DFT results

According to PBEsol, Y5Co4Cu (P4/mmm) has a lowest ω_opt(Γ) (< 0 if imaginary) of 43.86 1/cm. According to PBEsol, Na2LaScSeS3 (Pm, monoclinic) (ε_biax = +2% in the (010) plane) has a lowest ω_opt(Γ) (< 0 if imaginary) of 58.50 1/cm, an average electronic part of the relative permittivity of 5.965 and a static refractive index n(0) averaged over directions of 2.442. At the PET-OMAD-S+D3(BJ) (machine-learned potential) level, HgMgSe2 (Pmc21) (+2.4% biaxial strain in the (001) plane) shows a lowest ω_opt(Γ) (< 0 if imaginary) of 13.79 1/cm. According to r2SCAN, Zr3Sc3Ru2Au4 (I4/mmm, tetragonal) has a lowest ω_opt(Γ) (< 0 if imaginary) of 43.62 1/cm. At the PET-OMat-S (machine-learned potential) level, ScTaAl4 (F-43m, cubic) shows a lowest ω_opt(Γ) (< 0 if imaginary) of 126.2 1/cm. According to r2SCAN, ordered Ta0.25Nb0.75VAl (Pmm2, orthorhombic) has a lowest ω_opt(Γ) (< 0 if imaginary) of 95.97 1/cm. At the r2SCAN level, AgAuAl2O4 (P-6m2, hexagonal) (at 5 gigapascals) shows a lowest ω_opt(Γ) (< 0 if imaginary) of 54.16 1/cm, a directionally averaged lattice thermal conductivity κL at 300 K of 46.78 W/(m·K), a phonon thermal conductivity perpendicular to the c-axis at 300 K of 53.80 W/(m·K), a c-axis phonon thermal conductivity κph at T = 300 K of 32.73 W/(m·K) and an average lattice thermal conductivity of the isotopically pure crystal at 300 K of 47.11 W/(m·K). At the PBEsol level, V8Pd (I4/mmm, tetragonal) shows a lowest ω_opt(Γ) (< 0 if imaginary) of 146.2 1/cm. At the r2SCAN level, SrMg2P2 (P-3m1, trigonal) (+1.6% uniaxial deformation along [0001]) shows a lowest ω_opt(Γ) (< 0 if imaginary) of 124.1 1/cm, a directionally averaged lattice thermal conductivity κL at 300 K of 7.058 W/(m·K), a phonon thermal conductivity perpendicular to the c-axis at 300 K of 7.824 W/(m·K), a c-axis phonon thermal conductivity κph at T = 300 K of 5.524 W/(m·K) and an average lattice thermal conductivity of the isotopically pure crystal at 300 K of 7.163 W/(m·K). According to PBEsol, SrY3Zn2 (P4/mmm) has a lowest ω_opt(Γ) (< 0 if imaginary) of 60.21 1/cm, an e-ph resistivity at 300 K (I ∥ ab) of 73.28 μΩ-cm, a phonon contribution to the c-axis resistivity at 300 K of 360.0 μΩ-cm, an EPC constant λ of 0.678 and an average distance an electron travels between collisions at 300 K of 1.925 nm. According to PBEsol, ZrGaAl2 (I4/mmm, tetragonal) has a lowest ω_opt(Γ) (< 0 if imaginary) of 79.38 1/cm. According to PBEsol, Al3SbAs2 (I-4m2, tetragonal) has a lowest ω_opt(Γ) (< 0 if imaginary) of 67.90 1/cm.